Computed values

r2SCAN ΔSCF run on alpha-Al2O3 (R-3c), Be on Al's site, charge -1, atom: O with 3 Al at 1.78 to 1.87 Å, 2.5 Å from the defect (remark: such values missed their lab check) finished: core-level O 1s binding-energy shift (relative to the perfect crystal) = -1.28 eV, initial-state part of the O 1s shift (relative to the perfect crystal) = -1.36 eV, final-state (screening) part of the O 1s shift (relative to the perfect crystal) = 0.08 eV
r2SCAN ΔSCF on HSE06 geometries run on Hf0.5Zr0.5O2/SiO2 on Si(001), O atom (bonded to 3 Zr at 2.12 to 2.35 Å and 1 Hf at 2.19 Å; 4.0 Å into the amorphous Hf0.5Zr0.5O2 from the SiO2/Hf0.5Zr0.5O2 interface nearest the channel's upper face) in a stack (remark: atoms' shifts narrowly missed their lab check; one small model of the interface; a final state kept from drawing electrons into an empty level; includes this model's interface dipole) finished: core-level O 1s binding-energy shift (relative to the mean line inside the amorphous SiO2 on the channel's upper face) = -1.60 eV